Computed values

Compound, Functional, Result
O/Pt(1 ML)/Pd(111), "r2SCAN (VASP, four layers)", Ead of O at 1/4 ML coverage -1.25 eV; O adsorption energy (θ = 1/4 → 1/2 ML) -0.495 eV; adsorption energy of oxygen on increasing the coverage from 1/2 to 1 ML 0.711 eV; work function shift at 1/4 ML coverage 0.077 eV
"Sb in a void on the film side of the a-Zr0.50Si0.50/Si interface (sample 2, site 2, coordinated by 4 Zr and 5 Si)", "r2SCAN (VASP, unrelaxed)", ΔE_seg (bulk reference) 1.93 eV; change in electron Schottky barrier height -0.0504 eV
CHCl insertion into H3Ge-PH2, "OrbMol (a learned potential, on PBE0 structures)", precursor complex binding energy 159.25 kJ/mol; insertion barrier relative to separated reactants -104.07 kJ/mol; net energy change from reactants to products -325.98 kJ/mol
a Σ3(111) grain boundary in Ir with C for its roomy atom, "r2SCAN (VASP, on a learned potential's structure, coarse mesh)", segregation energy per point defect -0.699 eV; EGB -1.59 J m⁻²
a (20-21) grain boundary in Ru with F in hole 1 and C in hole 3 and F for its roomy atom, PET-MAD (a learned potential), segregation energy per point defect -1.79 eV; GB expansion eGB 1.31 Å
"Si(001)/SiO2 interface (model A, ε = +0.7%) with Si hopping via O-Si⁴⁺-O around site 18 (θ(Si-O-Si) = 144°, 154°)", "HSE06 (CP2K, on relaxed structures)", energy difference for the hop (final minus initial) 1.29 eV; migration energy barrier 1.90 eV
"a-Ti0.33(Si,Ge)0.67/Si0.5Ge0.5 contact sample 4 with Al incorporated on Ge site 4 (layer 3, neighbouring atoms: 1 Ti, 1 Ge, 3 Si)", HSE06+SOC, ΔE_seg (bulk reference) -0.757 eV; change in electron Schottky barrier height 0.501 eV
a Σ13(510) grain boundary in Mo with S for its roomy atom and its tight atom taken out, PET-MAD (a learned potential), segregation energy per point defect -2.27 eV; GB expansion eGB 0.678 Å
"Sb diffusion hop via Si⁰–Si³⁺–O at the strained SiO2/Si(001) interface (ε = +0.4%, model B, entry 5: d(Si–Si) = 2.34 Å, ∠Si–O–Si = 137°)", "HSE06 (CP2K, on relaxed structures)", ΔEf referenced to the same atom in the Si crystal 1.21 eV; migration energy barrier 1.56 eV
-2%-strained Ru(1 ML)/Rh(111) surface with adsorbed oxygen, PET-MAD (a learned potential), Ead of O at 1/4 ML coverage -3.62 eV; O adsorption energy (θ = 1/4 → 1/2 ML) -3.37 eV; adsorption energy of oxygen on increasing the coverage from 1/2 to 1 ML -2.31 eV; ν⊥(O) at 1/4 ML 538 cm^-1
"Ga-doped a-Ti0.50Si0.50/Si contact (sample 2, dopant on Si site 1 in plane 3, with 4 Si neighbors)", "PET-MAD (a learned potential, unrelaxed)", ΔE_seg (bulk reference) -0.446 eV
"Ge migration along the O–Zn–O path (Zn replacing Si⁴⁺) at the Si(001)/SiO2 interface under -3.0% strain (model A, around site 8, Si–O–Si angles of 134° and 125°)", PET-MAD (a learned potential), ΔEf referenced to the same atom in the Si crystal -1.94 eV; migration energy barrier 2.89 eV
"B for Si in the film (site 2, with 4 Ti and 2 Si as neighbours) at a contact of amorphous Ti0.50Si0.50 on Si, sample 14", "HSE06 (our DFT code, unrelaxed)", ΔE_seg (bulk reference) -1.45 eV; change in electron Schottky barrier height 0.0398 eV
oxygen on a monolayer of Mo on Re(0001), BEEF-vdW (VASP), Ead of O at 1/4 ML coverage -3.89 eV; ν⊥(O) at 1/4 ML 490 cm^-1
O/Re(0001) (ε = +1.5%), "BEEF-vdW (Quantum ESPRESSO, free layers: 2, layers: 6)", Ead of O at 1/4 ML coverage -3.75 eV; O adsorption energy (θ = 1/4 → 1/2 ML) -3.62 eV; work function shift at 1/4 ML coverage 0.17 eV; ν⊥(O) at 1/4 ML 503 cm^-1
O/Tc(1 ML)/Ir/Re(0001) (ε = +6%), r2SCAN (VASP), Ead of O at 1/4 ML coverage -4.10 eV; O adsorption energy (θ = 1/4 → 1/2 ML) -3.80 eV; adsorption energy of oxygen on increasing the coverage from 1/2 to 1 ML -3.27 eV; ν⊥(O) at 1/4 ML 455 cm^-1